## Sn3V2S2Se8 [P3m1]
r2SCAN+rVV10 results
E_f: -0.57 eV per atom